DFT results

When Rb4SSe (P4/mmm) is calculated with PET-MAD-S 1.6 (machine-learned potential), the Voigt–Reuss–Hill shear modulus is 7.21 GPa, the VRH Young's modulus is 18.83 GPa, the C11 is 25.64 GPa, the C12 is 12.70 GPa, the C13 is 9.89 GPa and the C33 is 28.71 GPa.

We ran PET-OMat-S (machine-learned potential) on Al1 As3 In5 Sb3 (#156) and found that its Voigt–Reuss–Hill shear modulus is 20.39 GPa, its VRH Young's modulus is 52.69 GPa, its C11 is 70.87 GPa, its C12 is 28.72 GPa, its C13 is 24.73 GPa and its C33 is 83.03 GPa.

We ran MACE-MPA-0 (machine-learned potential) on CsKScInCl6 (R3) and found that its Voigt–Reuss–Hill shear modulus is 6.21 GPa, its VRH Young's modulus is 16.46 GPa, its highest Γ-point phonon frequency of the simulation cell is 254.3 1/cm, its alloy formation enthalpy from the R-3 parent compounds Cs2ScInCl6 and K2ScInCl6 is 3.788 meV atom⁻¹, its Poisson's ratio (Hill) is 0.326 and its speed of sound (longitudinal, polycrystalline) is 2.986 km s⁻¹.

When Ru1 Te1 Y2 (#166) is calculated with SevenNet-0 (machine-learned potential), the Voigt–Reuss–Hill shear modulus is 16.83 GPa, the VRH Young's modulus is 45.91 GPa, the C11 is 69.08 GPa, the C12 is 39.21 GPa, the C13 is 50.67 GPa and the C33 is 110.6 GPa.

We ran PET-MAD-S 1.6+D3(BJ) (machine-learned potential) on At2 H1 Y1 (#194) and found that its Voigt–Reuss–Hill shear modulus is 18.05 GPa, its VRH Young's modulus is 44.84 GPa, its C11 is 81.97 GPa, its C12 is 22.10 GPa, its C13 is 7.91 GPa and its C33 is 40.75 GPa.

We ran hybrid DFT (HSE06) on Al5 Rh3 (#187) and found that its Voigt–Reuss–Hill shear modulus is 29.39 GPa, its VRH Young's modulus is 82.01 GPa, its C11 is 172.9 GPa, its C12 is 87.83 GPa, its C13 is 104.4 GPa and its C33 is 266.7 GPa.

We ran DFT (PBEsol) on Mg1 Sc2 Se2 Te2 (#1) and found that its Voigt–Reuss–Hill shear modulus is 6.54 GPa, its VRH Young's modulus is 17.70 GPa, its Poisson's ratio (Hill) is 0.353, its speed of sound (longitudinal, polycrystalline) is 2.703 km s⁻¹ and its transverse sound velocity vt of the polycrystalline aggregate is 1.289 km s⁻¹.

We ran DFT (PBEsol) on RaPbSe2 (R-3m) and found that its Voigt–Reuss–Hill shear modulus is 22.16 GPa, its VRH Young's modulus is 57.02 GPa, its C11 is 71.31 GPa, its C12 is 23.77 GPa and its C13 is 36.76 GPa.

When Al1 Ti2 Zn1 (#123) is calculated with SevenNet-0 (machine-learned potential), the Voigt–Reuss–Hill shear modulus is 26.56 GPa, the VRH Young's modulus is 74.54 GPa, the C11 is 148.4 GPa, the C12 is 119.8 GPa, the C13 is 114.1 GPa and the C33 is 165.3 GPa.

We ran rVV10 on ordered TiMo0.5W0.5STe3 (#8) and found that its Voigt–Reuss–Hill shear modulus is 20.11 GPa, its VRH Young's modulus is 51.41 GPa, its highest Γ-point phonon frequency of the simulation cell is 333.2 1/cm, its alloy formation enthalpy from the P3m1 parent compounds TiMoSTe3 and TiWSTe3 is -0.668 meV atom⁻¹ and its Poisson's ratio (Hill) is 0.278.

When Fe7Ga (I4/mmm) is calculated with MACE-MPA-0 (machine-learned potential), the Voigt–Reuss–Hill shear modulus is 81.58 GPa, the VRH Young's modulus is 213.0 GPa, the C11 is 314.4 GPa, the C12 is 79.13 GPa, the C13 is 154.3 GPa and the C33 is 237.1 GPa.

When CdIn2PbO6 (R-3) is calculated with PET-MAD-S 1.6 (machine-learned potential), the Voigt–Reuss–Hill shear modulus is 51.55 GPa, the VRH Young's modulus is 136.2 GPa, the C11 is 229.8 GPa, the C12 is 111.3 GPa, the C13 is 73.35 GPa and the C33 is 183.8 GPa.

We ran PET-OMat-S (machine-learned potential) on Ga1 Mn4 Si4 Zn3 (#38) and found that its Voigt–Reuss–Hill shear modulus is 59.22 GPa, its VRH Young's modulus is 151.4 GPa, its Poisson's ratio (Hill) is 0.278, its speed of sound (longitudinal, polycrystalline) is 5.731 km s⁻¹, its transverse sound velocity vt of the polycrystalline aggregate is 3.178 km s⁻¹ and its elastic Debye temperature θD is 436.1 K.

We ran PET-MAD-S 1.6 (machine-learned potential) on Ag1 Al2 Ba1 Ge1 (#107) and found that its Voigt–Reuss–Hill shear modulus is 40.08 GPa, its VRH Young's modulus is 97.41 GPa, its C11 is 106.7 GPa, its C12 is 31.12 GPa, its C13 is 37.82 GPa and its C33 is 87.04 GPa.

When ordered Sn0.5Ge0.5Se0.5Te0.5 (#160) is calculated with DFT (PBEsol), the Voigt–Reuss–Hill shear modulus is 29.40 GPa, the VRH Young's modulus is 72.16 GPa, the C11 is 95.49 GPa, the C12 is 22.27 GPa and the C13 is 29.21 GPa.

When N3 Ta1 W2 (#186) is calculated with MACE-MPA-0 (machine-learned potential), the Voigt–Reuss–Hill shear modulus is 39.55 GPa, the VRH Young's modulus is 111.0 GPa, the C11 is 265.8 GPa, the C12 is 180.9 GPa, the C13 is 158.6 GPa and the C33 is 213.6 GPa.